Simulation summary

GaInO₄Zn in P2/m, Li(Zn)–Hᵢ, Ga and Zn ordered in rows, charge +1, spin 1/2, about C1 symmetry, nucleus: Li with 1 H at 1.82 Å and 5 O at 1.85 to 2.21 Å, part of the defect, 2.01 Å from the atom with the most spin by PBEsol on HSE06 geometries => isotropic ⁷Li hyperfine coupling a -1.75 MHz, axial ⁷Li hyperfine coupling b (A∥ = a + 2b) 1.25 MHz, quadrupole coupling eQVzz/h of ⁷Li -0.19 MHz, net spin on the atom (in its Voronoi cell) -0.003 electrons